Computed values

Q: What does the study of a defect (r²SCAN+rVV10, against HSE06's band edges, with one trapped carrier's self-interaction removed) give for Li_Be in BeI6Zr (space group Cm)?
A: The formation energy of the dopant with the Fermi level at midgap is 0.81 eV.

Task: estimate the r2SCAN meta-GGA result for AgBa4Cu3F4S4 (111) (space group P-42m).
Answer: surface energy 0.50 J m-2